crystal & symmetry & lab value & theory & result \\
\hline
B20 RuGe & P213 & - & r2SCAN+rVV10 & density 10.19 g/cm³; energy above competing phases 3 meV/atom; cohesive energy 5.66 eV/atom \\
SnXe$_{7}$I$_{8}$F$_{56}$ & C2/m & - & r2SCAN+rVV10 & density 4.46 g/cm³; energy above competing phases 75 meV/atom; cohesive energy 2.34 eV/atom \\
OsSbSe & P2$_{1}$/c & density 10.89 g/cm³ (arsenopyrite type, 298 K, X-ray density) & r2SCAN & density 10.74 g/cm³; energy above competing phases -71 meV/atom; cohesive energy 4.64 eV/atom \\
Y$_{7}$Cu$_{16}$FeO$_{32}$ & C2 & - & r2SCAN+U & density 6.11 g/cm³; energy above competing phases 20 meV/atom \\